Computed values

DFT-r2SCAN run on MnCo3Ga4 [#139] finished: density = 8.61 g/cm³, energy above competing phases = 97 meV/atom, cohesive energy = 3.70 eV/atom, states at Fermi level = 0.34 per eV per atom
DFT-HSE06 run on Na2HgF6 [#58] finished: calculated band gap = 2.60 eV
DFT-HSE06 run on Sr2OTe [#129] finished: calculated band gap = 2.80 eV
DFT-r2SCAN run on (11-21)-oriented CaNiZn surface [#189], NSP calculation finished: surface energy = 0.91 J/m²
DFT-r2SCAN run on (011)-oriented SnSi3O8 surface [#71] finished: surface energy = 0.92 J/m²
DFT-r2SCAN run on Dy3GaTe2 [#71] finished: energy of formation = -1.32 eV per atom
the Boltzmann equation for a metal (on r²SCAN's electron-phonon coupling, with PBEsol's spin-orbit correction) run on Zr3PbO [#63] finished: mean free path of electrons at 300 K in r2SCAN, with any correction for spin-orbit coupling = 1.4 nm, phonon-limited resistivity at 300 K = 149.54 μΩ cm, resistivity at 300 K of a square wire 8 nm wide in r2SCAN, with any correction for spin-orbit coupling = 128.8 μΩ cm, Drude lifetime of the electrons at 300 K in r2SCAN, with any correction for spin-orbit coupling = 3.9 fs, ratio of the highest to the lowest resistivity by direction in r2SCAN, with any correction for spin-orbit coupling = 2.24, phonon-limited resistivity at 300 K along the best direction in r2SCAN, with any correction for spin-orbit coupling = 116.65 μΩ cm
r²SCAN, harmonic run on CaCu4As2 [#166], element: Ca finished: lowest optical phonon at Γ (negative if imaginary) by r2SCAN = 68 cm⁻¹, highest phonon at Γ without the LO shift by r2SCAN = 210 cm⁻¹, lowest phonon among the waves that double the cell (negative if imaginary) by r2SCAN = -43 cm⁻¹, most imaginary phonon (negative, or 0 if there is none) by r2SCAN = -43 cm⁻¹, top of the phonon spectrum by r2SCAN = 235 cm⁻¹
r²SCAN+rVV10 run on (10-11)-oriented hexagonal antiperovskite Ba3SbN surface (remark: may be polar) finished: surface energy = 0.65 J/m²
DFT-r2SCAN run on cubic ZrN finished: resistivity at 300 K of a square wire 8 nm wide in r2SCAN, with any correction for spin-orbit coupling = 20.8 μΩ cm, Drude lifetime of the electrons at 300 K in r2SCAN, with any correction for spin-orbit coupling = 4.3 fs, phonon-limited resistivity at 77 K by Ziman's formula = 1.39 μΩ cm, plasma energy in r2SCAN, with any correction for spin-orbit coupling = 8.90 eV, rise of the phonon-limited resistivity with temperature at 300 K in r2SCAN, with any correction for spin-orbit coupling = 0.421 % per K, ratio of the highest to the lowest resistivity by direction in r2SCAN, with any correction for spin-orbit coupling = 1.00
the Bethe-Salpeter equation (on r²SCAN's bands) run on Cs3BiO3 [#198] finished: binding energy of the lowest singlet exciton by the Bethe-Salpeter equation = 1.233 eV, height of the lowest singlet exciton above the lowest triplet = 571.1 meV, separation of the lowest singlet from the first that isn't dark = 6 meV, height of the first bright exciton above the lowest singlet = 6 meV
DFT-r2SCAN run on Nb3Mo3SnSi [#146] finished: volume = 16.5 Å³ per atom